With r2SCAN meta-GGA, we obtain for La₂RhIrGe₂ in Pmc2₁ a real dielectric function ε1(633 nm) of 2.9 and an imaginary permittivity ε″ at 633 nm of 14.
Calculations on YPd₄Al₈ in I4/mmm with r2SCAN meta-GGA yield a real dielectric function ε1(633 nm) of -3.4 and an imaginary permittivity ε″ at 633 nm of 19.
Calculations on Y5PtCu4 in P4/mmm with r2SCAN meta-GGA yield a real dielectric function ε1(633 nm) of -3.5 and an imaginary permittivity ε″ at 633 nm of 6.0.
Calculations on TaWTe₄ in Cm with r2SCAN+rVV10 yield a real dielectric function ε1(633 nm) of 8.5 and an imaginary permittivity ε″ at 633 nm of 9.0.
With r2SCAN meta-GGA, we obtain for Y₂PdZn₄Ga₃ in P4̄m2 a real dielectric function ε1(633 nm) of -4.2 and an imaginary permittivity ε″ at 633 nm of 15.
Calculations on Ti2Fe3Sn in P63/mmc with r2SCAN meta-GGA yield a real dielectric function ε1(633 nm) of -2.6 and an imaginary permittivity ε″ at 633 nm of 23.
Calculations on Mg₃Ru₃Ge₂Si in P6̄2m with r2SCAN meta-GGA yield a real dielectric function ε1(633 nm) of 8.0 and an imaginary permittivity ε″ at 633 nm of 18.
With r2SCAN meta-GGA, we obtain for MoFeCo6 in P4/mmm a real dielectric function ε1(633 nm) of -9.6 and an imaginary permittivity ε″ at 633 nm of 40.